1. Si–N bond cleavage in the silicon nitride cluster model Si(NH2)3-N(SiH3)2 by HF with HCl in aqueous solution, associative reaction path, 1 M etchant as a preformed complex, 3 added explicit waters: PBE0-D3(BJ)/SMD//B3LYP-D4 (remark: this method missed its lab check; probably overstates the barrier, as another protonated group would leave first; ωB97M-V's Si-N barriers are far below those from measured etch rates) Gibbs energy barrier at 25 °C (largest rise from the reactants or any minimum reached first) 75.6 kJ/mol, log10 of the Eyring rate per bond in s⁻¹ (25 °C, 1 mol/L of preassociated etchant) -0.5
2. aqueous cleavage of the Si-P bond of SiH2(OH)-PH2 (a cluster model of phosphorus-doped silicon) by water, 3 additional explicit water molecules, pure water, associative mechanism: PBE0-D3(BJ)/SMD//B3LYP-D4 (remark: this method missed its lab check) Gibbs energy barrier at 25 °C (largest rise from the reactants or any minimum reached first) 88.8 kJ/mol, log10 of the Eyring rate per bond in s⁻¹ (25 °C, in pure water) -2.8
3. Hf–O scission reaction between HCl and a water-solvated hafnium silicate cluster (Hf(OH)3-OSi(OH)3), reactants plus 3 explicit H2O, preformed etchant complex conc. 1 M, incoming group attaches to the metal first: ωB97M-V/SMD//B3LYP-D4 (remark: this method missed its lab check; rough, as its top isn't a saddle; the metal has fewer neighbors than in many solids, so may react far more easily than its film; the metal may hold too few waters; ωB97M-V's barriers on metals are below measured ones; forms with a further bridge, which can be much lower, were left out) Gibbs energy barrier at 25 °C (largest rise from the reactants or any minimum reached first) 75.3 kJ/mol, log10 of the Eyring rate per bond in s⁻¹ (25 °C, 1 mol/L of preassociated etchant) -0.4
4. EDA-assisted Si–Si hydrolysis step in aqueous silicon etching (cluster model Si(SiH3)F2-SiH3), associative attack at 1 molar etchant, with 3 more water molecules included explicitly: ωB97M-V/SMD//B3LYP-D4 (remark: this method missed its lab check) Gibbs energy barrier at 25 °C (largest rise from the reactants or any minimum reached first) 40.1 kJ/mol, log10 of the Eyring rate per bond in s⁻¹ (25 °C, 1 mol/L of etchant) 5.8
5. breaking of the Si-Ge bond in a cluster model of SiGe, SiH3-GeH3, on reaction with F⁻ in the aqueous phase, associative attack at 1 molar etchant, with 3 more water molecules included explicitly: ωB97M-V/C-PCM//B3LYP-D4 (remark: this method missed its lab check; ωB97M-V's barriers for Ge and SiGe are far above those from measured etch rates) Gibbs energy barrier at 25 °C (largest rise from the reactants or any minimum reached first) 59.9 kJ/mol, log10 of the Eyring rate per bond in s⁻¹ (25 °C, 1 mol/L of etchant) 2.3
6. cleavage of the Si-N bond in Si(OH)3-NHSiH3 (a Si3N4 model cluster) by aqueous F⁻, no further explicit waters, etchant at 1 mol/L, associative path: r2SCAN-D4/SMD//B3LYP-D4 (remark: this method missed its lab check; with so few waters the separated reactants lie too high, so the etchant seems too reactive; ωB97M-V's Si-N barriers are far below those from measured etch rates) Gibbs energy barrier at 25 °C (largest rise from the reactants or any minimum reached first) 71.0 kJ/mol, log10 of the Eyring rate per bond in s⁻¹ (25 °C, 1 mol/L of etchant) 0.4
7. aqueous Ge(GeH3)(OH)2–H + H2O reaction (Ge–H cleavage, germanium cluster model), 3 additional explicit water molecules, pure water, associative mechanism: LC-ωPBE-D3(BJ)/SMD//B3LYP-D4 (remark: this method missed its lab check; ωB97M-V's barriers for Ge and SiGe are far above those from measured etch rates) Gibbs energy barrier at 25 °C (largest rise from the reactants or any minimum reached first) 151.4 kJ/mol, log10 of the Eyring rate per bond in s⁻¹ (25 °C, in pure water) -13.7
8. Si nitride Si-N bond cleavage by HF2⁻ (SiF3-N(SiH3)2 cluster, aqueous phase), associative attack at 1 molar etchant, with 3 more water molecules included explicitly: ωB97M-V/SMD//B3LYP-D4 (remark: this method missed its lab check; ωB97M-V's Si-N barriers are far below those from measured etch rates) Gibbs energy barrier at 25 °C (largest rise from the reactants or any minimum reached first) 26.9 kJ/mol, log10 of the Eyring rate per bond in s⁻¹ (25 °C, 1 mol/L of etchant) 8.1